First-principles data

Formula & Symmetry & Functional & Calculated energy gap [eV] \\
\hline
orthorhombic Gd₂CrSbO₇ & Imma, #74 & r2SCAN+U & 2.07 \\